DFT results

With HISS+SOC, we obtain for TlCu3Se2 [C2/m] a computed Eg of 1.01 eV.
With hybrid DFT (HSE06), we obtain for Nb3Au(110) surface [P4/mmm, no. 123] (4.8 Å thick) a WF of 4.25 eV.
Calculations on a neutral H interstitial in Ba4Bi2O [P21/m] (28-atom cell) with DFT (r2SCAN) (remark: doubtful) yield a net magnetic moment of the simulation cell (spin only) of 0.330 Bohr magnetons and a largest atomic spin magnetic moment of 0.078 Bohr magnetons.
With r2SCAN+D3(BJ), we obtain for a nitrogen-for-oxygen substitution (2-fold site) in Bi2WO6 [P42/mnm, no. 136] (1 in every 24 substituted) a computed largest gap near EF of 1.573 eV and a computed HOMO-LUMO gap of 0.000 eV.
With MS0, we obtain for Sn substituting for As (site 1 of 4) in In5AlN2As4 [P3m1] (1 in 12) a DOS within ~0.4 eV of EF of 0.128 states/eV per atom.
With mBEEF, we obtain for Rb2HgGeSe4(100) surface [I-4, no. 82] (15.5 Å thick) a computed Eg of 1.72 eV.
Calculations on HfZr2CN2(110) surface [I4/mmm, no. 139] (6.9 Å thick) with DFT (r2SCAN) yield a DOS within ~0.2 eV of EF of 0.211 states/eV per atom.
Calculations on Na4UO5(001) surface [I4/m, no. 87] (4.6 Å thick) with DFT (r2SCAN) yield an E_surf of 0.57 J/m2.
Calculations on a zirconium-for-niobium substitution in A15 Nb3In (1 in every 24 substituted) with hybrid DFT (HSE06) yield a DOS within ~0.4 eV of EF of 0.938 states/eV per atom.
With LDA+U, we obtain for a scandium-for-vanadium substitution in Li3VOF5 [P1, no. 1] (1 in every 4 substituted) (remark: doubtful) a computed largest gap near EF of 1.700 eV.
Calculations on LuY2Co9 [R-3m] with SevenNet-0 (machine-learned potential) yield a Voigt–Reuss–Hill shear modulus of 31.28 GPa, an E_Hill of 85.77 GPa, an elastic tensor component C11 of 152.5 GPa, an elastic tensor component C12 of 98.60 GPa, an elastic tensor component C13 of 81.14 GPa and an elastic tensor component C33 of 171.3 GPa.
With BEEF-vdW, we obtain for LaRuCoB2(100) surface [I-4m2, no. 119] (5.6 Å thick) (remark: doubtful: it includes the strain energy of another functional's geometry) an E_surf of 2.18 J/m2.
With DFT (r2SCAN), we obtain for ScZrSe(101) surface [P4/nmm, no. 129] (10.4 Å thick) a WF of 3.49 eV.
With hybrid DFT (HSE06), we obtain for TiVO4(001) surface [C2/m, no. 12] (12.3 Å thick) a magnetization M of 0.17 μB/atom.
Calculations on Y2ScInN4 [Pmm2] with r2SCAN+D3(BJ) yield an average volume per atom of 13.3 A^3/atom.
Calculations on AuAlS2 [P2/c, no. 13] with DFT (PBEsol) yield an average volume per atom of 18.4 A^3/atom.
With PET-OMAD-S (machine-learned potential), we obtain for SrMgAuAg [R3m, no. 160] an average volume per atom of 24.5 A^3/atom.
With mBJ, we obtain for a germanium-for-phosphorus substitution in KPO2H2 [C2/c, no. 15] (1 in every 4 substituted) a net magnetic moment of the simulation cell (spin only) of 1 Bohr magnetons and a largest atomic spin magnetic moment of 0.503 Bohr magnetons.
Calculations on In substituting for Ge in Ti2Ge [I4/mcm] (1 in 8) with PET-OMat-S (machine-learned potential) yield a substitution energy E_sub of 2.26 eV.
Calculations on NiPd2Si4 [C2/m, no. 12] with DFT (r2SCAN) yield a ΔHf of -0.31 eV per atom.
With r2SCAN+SOC, we obtain for PtCu2Al(100) surface [I-4m2, no. 119] (7.5 Å thick) a WF of 4.67 eV.
With DFT (PBEsol), we obtain for Mg2CuAl(0001) surface [P63/mmc, no. 194] (12.6 Å thick) an E_surf of 0.85 J/m2.
With DFT-LDA, we obtain for a neutral selenium-site vacancy (site 1 of 2) in Zn8S5Se2Te [P3m1, no. 156] (48-atom supercell, referenced to the pure elements) (remark: doubtful: it includes the strain energy of another functional's geometry) a formation energy of 3.82 eV.
Calculations on Na9Ta2VTe12 [P3m1] with DFT (r2SCAN) yield a ΔHf of -0.76 eV per atom.